Calculated properties

Calculations on the reaction [C2H3O2]* + Hf(MeCp)2Me(OMe) → Me* + [C2H3O2]Hf(MeCp)2(OMe) (Hf(MeCp)2Me(OMe) = methoxo(methyl)bis(methylcyclopentadienyl)hafnium) at a full inhibitor layer of acetic acid (bound by AcOH + OH* → C2H3O2* + H2O; 3.4 per nm²), less one molecule per cell, on amorphous SiO2 with 4.1 OH per nm² (1.45 nm² cell, gas at 10 Pa) with transition-state theory on rev-vdW-DF2//r²SCAN+rVV10 (remark: not checked against measurements; an unconfirmed saddle; one patch of a glass that a learned potential made; the separated products may be too high; the slab has a lower form; with estimated vibrations) yield a log10 of the site-normalised net rate (s⁻¹) at 150 °C, parallel reactions not considered of -16.2, a log10 of the site-normalised net rate (s⁻¹) at 250 °C, parallel reactions not considered of -13.5 and a log10 of the site-normalised net rate (s⁻¹) at 350 °C, parallel reactions not considered of -11.6.
Calculations on the reaction N-H* + HfCl4 → N-HfCl3* + HCl at a full inhibitor layer of butanoic acid (bound by nPrCOOH + NH2* → C4H7O2* + NH3; 4.3 per nm²), less one molecule per cell, on amorphous Si3N4 with 4.3 NH2 and 4.3 NH per nm² (1.16 nm² cell, gas at 10 Pa) with transition-state theory on ωB97M-V//r²SCAN+rVV10 (remark: not checked against measurements; its edge-sharing tetrahedra may be unusually reactive; one patch of a glass that a learned potential made; the slab has a lower form; with estimated vibrations) yield a log10 of the site-normalised net rate (s⁻¹) at 150 °C, parallel reactions not considered of -8.2, a log10 of the site-normalised net rate (s⁻¹) at 250 °C, parallel reactions not considered of -4.1 and a log10 of the site-normalised net rate (s⁻¹) at 350 °C, parallel reactions not considered of -1.7.
With transition-state theory on rev-vdW-DF2//r²SCAN+rVV10, we obtain for the reaction Hf(NMe2)4 → Hf(NMe2)3* + NMe2* (Hf(NMe2)4 = tetrakis(dimethylamido)hafnium) at a full inhibitor layer of benzaldehyde (bound by benzaldehyde → C7H5O* + ½ H2; 2.5 per nm²) on Ru(0001) (clean surface) (surface cell area 1.57 nm², p = 10 Pa) (remark: not checked against measurements; an unconfirmed saddle; the inhibitors move aside, over an unknown barrier; the product can fall back, so it assumes a further step that takes 1 s; with estimated vibrations) a log10 of the site-normalised net rate (s⁻¹) at 150 °C, parallel reactions not considered of -23.1, a log10 of the site-normalised net rate (s⁻¹) at 250 °C, parallel reactions not considered of -22.0 and a log10 of the site-normalised net rate (s⁻¹) at 350 °C, parallel reactions not considered of -21.7.